monoclinic HfO2, N_O–Zr_Hf center, charge 0, spin 1/2, on the O site with 3 Hf at a mean 2.08 Å, about C1 symmetry, nucleus: O with 1 Zr at 2.04 Å and 2 Hf at 2.05 to 2.15 Å, 2.79 Å from the atom with the most spin
functional: DD-PBE0 on HSE06 geometries
remark: this charge is never the stable one; the sign means little, as η is near 1
¹⁷O quadrupole coupling constant: 0.83 MHz

theta-Al2O3 in C2/m, F on O's site next to Ga on Al's site, charge 0, spin 1/2, on the Al site with 4 O at a mean 1.77 Å and the O site with 3 Al at a mean 1.83 Å, about Cs symmetry, nucleus: O with 1 Ga at 1.89 Å and 3 Al at 1.89 to 1.92 Å, 1.89 Å from the atom with the most spin
functional: r2SCAN on HSE06 geometries
remark: this charge is never the stable one
¹⁷O quadrupole coupling constant: -0.94 MHz
∫(ρ↑ − ρ↓) dV over the atom's Voronoi cell: 0.095 electrons